Simulation summary

Crystal & Case & Functional & Remark & Electromechanical coupling kt² [%] \\
\hline
wz-Al0.67Sc0.33N with Ge and compensating vacancies on 18.8% and 6.25% of the cation lattice sites, respectively & fully relaxed, single Al20Sc16Ge9N48 SQS & DFT-PBEsol & the same calculation in r2SCAN+rVV10 missed its lab check & 21.2 \\
wurtzite AlN doped with 8.33% Y on the cation sites & (0001) layer biaxially strained by -2%, one Al44Y4N48 quasirandom cell, no configurational averaging & r²SCAN+rVV10 & this method missed its lab check & 5.1 \\
wurtzite AlN with Hf on 6.25% of the cation sites and compensating vacancies on 2.08% of the cation sites & stress-free, one quasi-random Al44Hf3N48 cell & DFT-r2SCAN & the same calculation in r2SCAN+rVV10 missed its lab check & 8.5 \\
Zn-Si co-doped wurtzite GaN with 16.7% Zn and 16.7% Si on the cation sites & (0001) layer biaxially strained by -2%, one Ga32Zn8Si8N48 quasirandom cell, no configurational averaging & r²SCAN+rVV10 & not checked against measurements & 0.6 \\
wurtzite GaN with B on 8.33% of the cation sites & (0001) film at -2% biaxial strain, one quasi-random Ga44B4N48 cell & DFT-PBEsol & not checked against measurements & 0.2 \\
B-La co-doped wurtzite AlN with 12.5% B and 12.5% La on the cation sites & fully relaxed, single Al36B6La6N48 SQS & DFT (LDA) & the same calculation in r2SCAN+rVV10 missed its lab check & 8.3 \\
wurtzite Al0.67Sc0.33N with P on 8.33% of the anion sites & stress-free, one quasi-random Al32Sc16P4N44 cell & DFT-HSE06 & the same calculation in r2SCAN+rVV10 missed its lab check & 10.6 \\
wurtzite Al0.67Sc0.33N with Ga on 8.33% of the cation sites & (0001) film at -3% biaxial strain, one quasi-random Al28Sc16Ga4N48 cell & DFT-r2SCAN & the same calculation in r2SCAN+rVV10 missed its lab check & 5.7 \\
In-Gd co-doped wurtzite AlN with 16.7% In and 16.7% Gd on the cation sites & fully relaxed, single Al32In8Gd8N48 SQS & r²SCAN+rVV10 & this method missed its lab check & 7.2 \\
wurtzite AlN with In on 33.3% of the cation sites & (0001) film at -1% biaxial strain, one quasi-random Al32In16N48 cell & DFT (LDA) & the same calculation in r2SCAN+rVV10 missed its lab check & 4.1 \\
wurtzite ZnO with 8.33% Li on the cation sublattice compensated by V_O on 4.17% of O sites & fully relaxed, single Zn44Li4O46 SQS & r²SCAN+rVV10 & not checked against measurements & 10.2 \\
wz-Al0.67Sc0.33N with Si and compensating vacancies on 12.5% and 4.17% of the cation lattice sites, respectively & fully relaxed, single Al24Sc16Si6N48 SQS & DFT-r2SCAN & the same calculation in r2SCAN+rVV10 missed its lab check & 14.6 \\